Simulation summary

| formula | space group | theory | remark | E_mix (ref. MgZn3O4 and CdZn3O4, both Pm) [meV per atom] |
|---|---|---|---|---|
| MgCdZn6O8 | Cm, #8 | PBE | doubtful: it includes the strain energy of another functional's geometry | 2.625 |